Simulation summary

formula & space group & case & theory & remark & result \\
\hline
clean Cu(111) surface & - & As atom (bonded to 3 C, and to Cu of the surface) of intact adsorbed AsMe3, surface concentration Γ = 1.14 nm⁻² & r2SCAN+rVV10 & - & bond length As-C 1.95 Å; bond length As-Cu (to the surface) 2.33 Å; height above the adsorbate-free surface's top heavy atom 2.4 Å \\
α-SnO & P4/nmm & K on Sn's site next to Y on Sn's site, charge 0, atom: Y with 4 O at 2.15 to 2.25 Å, part of the defect & r2SCAN ΔSCF & such values missed their lab check, which had only other elements; less sure, as charge may have moved towards the hole & core-level Y 3d binding-energy shift (relative to Y on Sn's site at charge +1) -0.42 eV; final-state (screening) part of the Y 3d shift (relative to Y on Sn's site at charge +1) 0.07 eV \\